Simulation summary

compound	space group	system	theory	remark	result
CH2CHCHCH2O(ads) → CH2CHCHCH2(ads) + O(ads) on the Rh(211) surface	-	-	harmonic transition-state theory on r2SCAN+rVV10//rev-vdW-DF2	the same calculation in rev-vdW-DF2 missed its lab check on barriers; the slab's lower magnetic state isn't used	log10 of the forward rate coefficient in s⁻¹ at 200 °C 4.7; log10 of the forward rate coefficient in s⁻¹ at 300 °C 6.3; log10 of the forward rate coefficient in s⁻¹ at 400 °C 7.4; log10 of the reverse rate constant in s⁻¹ at 300 °C, per site at unit coverages -2.1
pristine W(110)	-	reaction [C5H7O2]* + Hf(NMe2)4 → NMe2* + [C5H7O2]Hf(NMe2)3* (Hf(NMe2)4 = tetrakis(dimethylamido)hafnium) at a full inhibitor layer of acetylacetone (enol) (bound by Hacac → C5H7O2* + ½ H2; 2.7 per nm²), 1.48 nm² cell, gas at 10 Pa	transition-state theory on r2SCAN+rVV10	not checked against measurements; from a constrained structure, not a true saddle; with estimated vibrations	log10(A / s⁻¹) for the reaction from the adsorbed state at 250 °C 8.5; log10 of the surface reaction rate constant relative to the adsorbed state, k in s⁻¹, T = 250 °C -20.2
α-gallium nitride	-	N(i)-N(i) complex, charge 0, atom: N with 4 Ga at 1.86 to 2.03 Å, 2.5 Å from the defect	HSE06 ΔSCF on r2SCAN geometries	such values missed their lab check	N 1s BE shift vs. pristine crystal -0.48 eV
dissociation of adsorbed HCHO into CH2* and O* on Al-terminated RuAl(100)	-	-	harmonic transition-state theory on r2SCAN+rVV10//rev-vdW-DF2	the same calculation in rev-vdW-DF2 missed its lab check on barriers	log10 of the forward rate coefficient in s⁻¹ at 200 °C 3.8; log10 of the forward rate coefficient in s⁻¹ at 300 °C 5.5; log10 of the forward rate coefficient in s⁻¹ at 400 °C 6.6; log10 of the reverse rate constant in s⁻¹ at 300 °C, per site at unit coverages 1.6; reactive sticking coefficient at 300 °C (log10) 0.0
an adlayer of atomic N on Hf/N-terminated HfN(100)	-	1.03 nm² cell	rev-vdW-DF2	not checked against measurements; the surface itself rearranges; the program warned about an electronic state; may be far too high, as forms that rebuild the surface were set aside	average formation energy per adsorbate at a coverage of 5.8 nm⁻², relative to gas-phase N2 0.45 eV; average formation energy per adsorbate at a coverage of 7.8 nm⁻², relative to gas-phase N2 0.48 eV; average formation energy per adsorbate at a coverage of 9.7 nm⁻², relative to gas-phase N2 0.50 eV
gas-phase dissociation GeCl3(OEt) → GeCl2(OEt) + Cl	-	-	PBE0-D3(BJ)//ωB97X-D3(BJ)	not checked against measurements	bond dissociation energy D_0 3.82 eV
C_3≡Si• defect near the interface of SiO2 on the polar faces of 4H-SiC	-	0.8 Å into the 4H-SiC from interface 1, the Si face, (0001), of 4H-SiC against SiO2, total charge 0, reaction: Si-Cl + H2O → Si-OH + HCl	r2SCAN+rVV10 + transition-state theory with a kT/h prefactor	one path at one site in one model; an end point may not be fully relaxed; the path dips below its end; not checked against measurements	log10(k_rev/s⁻¹) with zero-point energy correction at 125 °C -10.8; log10(k_rev/s⁻¹) with zero-point energy correction at 400 °C -0.9
gas-phase ion-pair formation e⁻ + MgH(OiPr) → Mg(OiPr)⁺ (rearranged) + H⁻ + e⁻	-	-	ωB97M-V//ωB97X-D3(BJ)	not checked against measurements	thermochemical threshold at 0 K 9.33 eV
Ru (ruthenium)	P63/mmc	under a constant hydrostatic pressure of 4 GPa, in tension along [0001], other stresses relaxed, stress and strain counted from the hydrostatic state	r2SCAN meta-GGA	-	frequency of the softest non-translational phonon mode in a small supercell under 5% tensile strain (negative values denote imaginary modes) 3.05 THz; frequency of the softest non-translational phonon mode in a small supercell under 7.5% tensile strain (negative values denote imaginary modes) 0.47 THz
entrance-channel complex of the gas-phase MoF5 + HCl → MoClF4 + HF protolysis	-	doublet	ωB97X-D3(BJ)	-	r(H–F) for the bond made in the reaction 2.49 Å; MBO(H–F) for the bond formed during the reaction 0.00
an extra Ru atom in amorphous LaAlO3	-	charge +3, mean over cells' lowest sites	r2SCAN meta-GGA	this method missed its lab check; a learned potential made the glass	d_min(Ru–X), X = any neighbouring atom 1.94 Å
pristine Mo(110)	-	reaction [C4H9S]* + GaMe3 → Me* + [C4H9S]GaMe2 (GaMe3 = trimethylgallium) at a full inhibitor layer of butanethiol (bound by BuSH → C4H9S* + ½ H2; 5.9 per nm²), less one molecule per cell,, 1.54 nm² cell, gas at 10 Pa	transition-state theory on rev-vdW-DF2//r2SCAN+rVV10	not checked against measurements; from a constrained structure, not a true saddle; the top may be a constrained point on the way into the layer; with estimated vibrations	log10 of the net rate per site in s⁻¹ at 150 °C, ignoring competing reactions -13.0; log10 of the net rate per site in s⁻¹ at 250 °C, ignoring competing reactions -10.8; log10 of the net rate per site in s⁻¹ at 350 °C, ignoring competing reactions -9.2
underdense amorphous InGaZnO4 of density 5.53 g/cm³	-	O atom (bonded to 2 In and 1 Zn; 3.87 Å from the defect) at an O vacancy (charge +2; the missing O was bonded to 2 In and 1 Zn; nearest metals Zn at 2.8 Å, In at 2.9 Å, Zn at 3.2 Å, In at 3.3 Å and Ga at 3.6 Å)	LAK on r2SCAN geometries	such values missed their lab check; a learned potential made the glass	¹⁷O quadrupolar coupling constant C_Q -3.44 MHz
SiH3SiH dissociation into SiH3 and SiH on the Si-terminated (011) surface of MnP-type RhSi (lattice axes b < a < c)	-	-	rev-vdW-DF2	not checked against measurements	ΔE of reaction with adsorbates at infinite separation -0.40 eV
junction of two fcc Al(111) electrodes with 8 O atoms per nm² between them	-	listed from the bottom up, close-packed rows parallel, the two leads aligned	PBEsol + Landauer transport	the same calculation in r2SCAN missed its lab check on sharp joins of pure metals; an idealized interface	area-specific resistance 0.773 fΩ m²; mean electron reflectivity 53.3 %; ballistic Landauer conductance per unit area 0.6894 ×10¹⁵ S/m²
Y_Zr + V_O complex at the (010)-plane 180° domain wall in Pca2₁ orthorhombic ZrO2	-	with the tetragonal pattern kept and the polar layers in register, charge +1, defect at (0, 0, 0) and (-0.25, -0.25, -0.25) of the non-polar parent's cell, 3-fold O site, one defect per 54 Å² of wall	r2SCAN on r2SCAN+rVV10 geometries	not checked against measurements; the defect's form is only metastable; uncorrected for its images' field, which can attract the wall	absolute energy difference between the two domains 0.028 eV
bilayer of α-In2Se3-type In2S3 (fourfold side down) on α-In2Se3-type In2S3 (fourfold side up) with its upper layer shifted 5/12 of the cell's long diagonal from AcBbA AcCbA stacking	-	sites lettered from the bottom, anions in capitals, AcBbA BaAcB is at 1/3	r2SCAN+rVV10	not checked against measurements; a layer's own planes slip at some shifts, so it may keep its form only by symmetry	energy relative to AcBbA BaAcB stacking 10.00 meV per unit cell; spacing of the atomic planes bounding the van der Waals gap 3.101 Å
CHCCHC* + O* -> CCHCC* + OH* on Co (0001)	-	-	harmonic transition-state theory on rev-vdW-DF2	this method missed its lab check on barriers	log10 k_fwd (s⁻¹ per site, unit coverages) at 200 °C -2.1; log10 k_fwd (s⁻¹ per site, unit coverages) at 300 °C 0.6; log10 k_fwd (s⁻¹ per site, unit coverages) at 400 °C 2.5; log10 of the reverse rate constant in s⁻¹ at 300 °C, per site at unit coverages 6.1
gaseous MoO(acac)⁻	-	singlet, anion of: (acetylacetonato)oxomolybdenum	B2GP-PLYP-D3(BJ)//ωB97X-D3(BJ)	the triplet is spin-contaminated, so the true gap may differ much	triplet energy relative to the singlet (without ZPE) 0.12 eV
wurtzite-structure GaN with 16.7% of its cation sites occupied by Gd	-	(0001) film at -1% biaxial strain, one quasi-random Ga40Gd8N48 cell, uniform polarization reversal through the layered hexagonal structure	r2SCAN meta-GGA	the same calculation in r2SCAN+rVV10 missed its lab check; real films switch at far lower fields	homogeneous-switching coercive field from the path's steepest slope, forward 40.7 MV/cm; Ec,int from the path's maximum slope, backward direction 39.3 MV/cm
the reaction SiCl2F2* → SiClF2* + Cl* on Ni-terminated δ-Ni2Si(100) (axes b < a < c)	-	-	RPBE//rev-vdW-DF2	-	ETS relative to the gas-phase reactant 0.47 eV
clean (001) face of TiSi2 in the C54 structure	-	C atom (in C8H24N4Ta; bonded to 3 H and N, and to Ti of the surface) of reacted Ta(NMe2)5 (split into C8H24N4Ta (on Si and Ti) and C2H6N (on Ti)), coverage 0.64 per nm²	r2SCAN ΔSCF on r2SCAN+rVV10 geometries	its lab check passed, but had no case like this; the thin slab distorts; the surface is metastable, as it has a lower form; other products may be lower	BE(C 1s) relative to the Fermi edge with single-line experimental calibration 285.96 eV
loss of OH from CoCl2(OH) to give CoCl2 in the gas phase	-	-	ωB97M-V//ωB97X-D3(BJ)	not checked against measurements	bond dissociation energy D_0 1.72 eV
ZrF4(100) in the β phase	-	reaction Zr* + 4 F* + 2 iPrOH(g) → Zr vacancy + ZrF2(OiPr)2(g) + 2 HF(g) at a top Zr atom (originally bonded to 6 F), 1.54 nm² cell	HSE06-D3(BJ)//r2SCAN+rVV10	r2SCAN+rVV10 missed its lab check on which materials etch	overall reaction energy per atom removed 3.74 eV
EtOH adsorbed on hydroxylated monoclinic HfO2(-111), with 2.3 terminal OH and 2.3 bridging OH per nm²	-	coverage 0.76 per nm², intact	r2SCAN+rVV10	not checked against measurements	ΔE_ads (negative means binding) -1.49 eV
beta-silicon nitride	-	Al(Si)-O(N) complex, charge 0, on the N site with 3 Si at 1.73 Å, atom: Al with 3 N at 1.81 Å and 1 O at 1.89 Å, part of the defect	PBEsol ΔSCF on r2SCAN geometries	such values missed their lab check, which had only other elements	Al 2p BE shift referenced to the aluminum-on-silicon defect with charge -1 1.30 eV
the gas-phase ion-pair formation e⁻ + RhOF2 → RhOF⁺ + F⁻ + e⁻	-	-	CCSD(T)//ωB97X-D3(BJ)	not checked against measurements; some of this molecule's thresholds have a large triples correction	thermochemical threshold at 0 K 10.24 eV
Cu self-diffusion along the Σ9 (114)[1-10] symmetric tilt grain boundary in fcc Cu	-	-	DFT (PBEsol)	the same calculation in r2SCAN missed its lab check	Em(V_Cu) along [1-10] 0.28 eV; Em(V_Cu) along [22-1] 0.61 eV; activation energy for Cu self-interstitial migration along [1-10] 0.37 eV; activation energy for Cu self-interstitial migration along [22-1] 0.49 eV
amorphous mixed oxide of indium, gallium and zinc in the atomic proportions 1:1:2	-	O atom (of a hydroxyl; neighbours Zn at 1.93 Å (which has 4 O), Zn at 2.05 Å (5 O), Zn at 2.06 Å (4 O); H at 0.984 Å; 0.98 Å from the defect) at interstitial H (charge +1; as a hydroxyl; nearest metals Zn at 2.3 Å, Zn at 2.6 Å, Zn at 2.6 Å, In at 2.7 Å and In at 2.8 Å)	HSE06 ΔSCF on r2SCAN geometries	a learned potential made the glass; without the cell's charged background, about 0.2 eV higher per unit of positive charge	O 1s chemical shift in binding energy, referenced to the average of all O sites in the defect-free film 1.28 eV
aqueous [TeO(HO2)2(OH)3]⁻	-	octahedral, singlet, ligand bound by 2 O, protonated at O ×2; ligand, in any protonation state: peroxide	ωB97M-V/SMD//B3LYP-D4 with no outer waters	-	Te–ligand Wiberg bond order (O donor) 0.48; Wiberg bond index (WBI) of the Te–oxo bond 0.89; minimum Te–OH Wiberg bond order 0.58; greatest Wiberg bond index from Te to a hydroxido ligand 0.60
Li2PdGa	F-43m	-	r2SCAN + SOC + Boltzmann transport	the same calculation in r2SCAN missed its lab check	electron mean free path λ at 295 K, from the ρλ product and the phonon-limited resistivity 9.48 nm; current-weighted electron MFP at 295 K 10.0 nm
an O vacancy near the interface of amorphous SiO2 on amorphous InGaZnO4 (model 2)	-	5.3 Å into the amorphous SiO2 from interface 2, total charge 0, reaction: Si-Si + H2 → Si-H + H-Si	RPBE + transition-state theory with a kT/h prefactor	one path at one site in one model; may include a change elsewhere in the stack; not checked against measurements	log10 of the ZPE-corrected forward rate constant in s⁻¹ at 125 °C -7.8; log10 of the ZPE-corrected forward rate constant in s⁻¹ at 400 °C 0.9; log10(k_rev/s⁻¹) with zero-point energy correction at 125 °C -26.0; log10(k_rev/s⁻¹) with zero-point energy correction at 400 °C -9.9